[HSE06-D3(BJ)//r²SCAN+rVV10] amorphous Si2N2O with 1.7 NH2, 3.4 OH and 3.4 NH per nm², aniline adsorbed, 1.18 nm² cell (remark: not checked against measurements; one patch of a glass that a learned potential made; the slab has a lower form): molecular adsorption energy (negative if bound) = -0.91 eV
[optB88-vdW//r²SCAN+rVV10] clean Cu(111) surface, tetrakis(dimethylamido)hafnium adsorbed on a full inhibitor layer of acetic acid (bound by AcOH → C2H3O2* + ½ H2; 6.7 per nm²), less one molecule per cell,, supercell area of 1.48 nm² (remark: not checked against measurements): molecular adsorption energy (negative if bound) = -0.98 eV
[HSE06-D3(BJ)//r²SCAN+rVV10] amorphous HfO2 surface bearing 6.7 OH groups per nm², tetrakis(dimethylamido)hafnium adsorbed on a full inhibitor layer of 3-hexyne (bound by hexyne + H* → C6H11*; 2.5 per nm²), less one molecule per cell,, supercell area of 1.19 nm² (remark: not checked against measurements; one patch of a glass that a learned potential made): molecular adsorption energy (negative if bound) = -1.16 eV
[optB88-vdW//r²SCAN+rVV10] amorphous Si3N4 with 4.3×10¹⁴ cm⁻² NH2 and 4.3×10¹⁴ cm⁻² NH, tetrakis(dimethylamido)hafnium adsorbed on a full inhibitor layer of CF3COOH (bound by CF3COOH + NH2* → C2O2F3* + NH3; 3.4 per nm²), less one molecule per cell,, supercell area of 1.16 nm² (remark: not checked against measurements; one patch of a glass that a learned potential made; the slab has a lower form): molecular adsorption energy (negative if bound) = -1.05 eV
[rev-vdW-DF2//r²SCAN+rVV10] amorphous Ta2O5 surface bearing 4.7 OH groups per nm², HfCl4 adsorbed on a full inhibitor layer of aniline (bound by aniline + OH* → C6H6N* + H2O; 3.9 per nm²), supercell area of 1.27 nm² (remark: not checked against measurements; one patch of a glass that a learned potential made; the slab has a lower form): molecular adsorption energy (negative if bound) = -0.51 eV
[rev-vdW-DF2//r²SCAN+rVV10] bare C54-TiSi2(001), HfCl4 adsorbed on a full inhibitor layer of bis(dimethylamino)dimethylsilane (bound by SiMe2(NMe2)2 → SiC4H12N* + C2H6N*; 1.3 per nm²), 1.57 nm² cell (remark: not checked against measurements; it binds more strongly between the inhibitors; the slab has a lower form): molecular adsorption energy (negative if bound) = -0.32 eV
[ωB97M-V//r²SCAN+rVV10] amorphous SiO2 with 4.1 OH per nm², methoxo(methyl)bis(methylcyclopentadienyl)hafnium adsorbed on a full inhibitor layer of trimethoxy(propyl)silane (bound by Si(nPr)(OMe)3 + H* → SiC5H13O2* + CH4O; 2.8 per nm²), 1.45 nm² cell (remark: not checked against measurements; one patch of a glass that a learned potential made; the slab has a lower form): molecular adsorption energy (negative if bound) = -0.82 eV
[optB88-vdW//r²SCAN+rVV10] clean W(110) surface, dicarbonyl(methylcyclopentadienyl)(nitrosyl)molybdenum adsorbed on a full inhibitor layer of bis(dimethylamino)dimethylsilane (bound by SiMe2(NMe2)2 → SiC4H12N* + C2H6N*; 1.3 per nm²), less one molecule per cell,, supercell area of 1.48 nm² (remark: not checked against measurements): molecular adsorption energy (negative if bound) = -4.15 eV
[rev-vdW-DF2//r²SCAN+rVV10] bare Ru(0001), TiCl4 adsorbed on a full inhibitor layer of aniline (bound by aniline → C6H6N* + ½ H2; 1.9 per nm²), less one molecule per cell,, 1.57 nm² cell (remark: not checked against measurements): molecular adsorption energy (negative if bound) = -2.90 eV
[r²SCAN+rVV10] clean (100) surface of TiN, RuO4 adsorbed on a full inhibitor layer of pivalic acid (bound by tBuCOOH → C5H9O2* + ½ H2; 3.9 per nm²), supercell area of 1.78 nm² (remark: not checked against measurements; its electronic state is in doubt; the adsorbed precursor is ionized, so this holds only at about one per cell; the reference layer relaxed to a lower form): molecular adsorption energy (negative if bound) = -1.09 eV
[rev-vdW-DF2//r²SCAN+rVV10] amorphous Al2O3 surface bearing 7.2 OH groups per nm², MoCl5 adsorbed on a full inhibitor layer of (dimethylamino)trimethylsilane (bound by SiMe3(NMe2) + H* → SiC3H9* + C2H7N; 2.7 per nm²), less one molecule per cell,, supercell area of 1.11 nm² (remark: not checked against measurements; one patch of a glass that a learned potential made; the slab has a lower form): molecular adsorption energy (negative if bound) = -1.22 eV
[ωB97M-V//r²SCAN+rVV10] amorphous TiO2 surface bearing 4.1 OH groups per nm², tricarbonyl(trimethylenemethane)ruthenium adsorbed on a full inhibitor layer of ethanol (bound by EtOH + OH* → C2H5O* + H2O; 4.1 per nm²), supercell area of 1.46 nm² (remark: not checked against measurements; one patch of a glass that a learned potential made): molecular adsorption energy (negative if bound) = -0.75 eV
[HSE06-D3(BJ)//r²SCAN+rVV10] amorphous WO3 with 4.1 × 10¹⁴ OH/cm² (model of W native oxide), tetrakis(dimethylamido)hafnium adsorbed on a full inhibitor layer of (dimethylamino)trimethylsilane (bound by SiMe3(NMe2) + H* → SiC3H9* + C2H7N; 2.7 per nm²), less one molecule per cell,, supercell area of 1.46 nm² (remark: not checked against measurements; one patch of a glass that a learned potential made): molecular adsorption energy (negative if bound) = -0.88 eV
[rev-vdW-DF2//r²SCAN+rVV10] Cu2O(100) with 5.6 bridging OH per nm² (a model of copper's native oxide), HfI4 adsorbed, 1.43 nm² cell (remark: not checked against measurements; includes a rearrangement of the surface): molecular adsorption energy (negative if bound) = -1.57 eV
[rev-vdW-DF2//r²SCAN+rVV10] amorphous InGaZnO4 surface bearing 6.9 OH groups per nm², tricarbonyl(trimethylenemethane)ruthenium adsorbed on a full inhibitor layer of butanethiol (bound by BuSH + OH* → C4H9S* + H2O; 5.2 per nm²), supercell area of 1.16 nm² (remark: not checked against measurements; one patch of a glass that a learned potential made; the slab has a lower form): molecular adsorption energy (negative if bound) = -0.48 eV
[r²SCAN+rVV10] Cl-passivated Si(100)-2×1 with each dimer atom bonded to one Cl, Mo(CO)6 adsorbed, supercell area of 1.18 nm² (remark: not checked against measurements): molecular adsorption energy (negative if bound) = -0.33 eV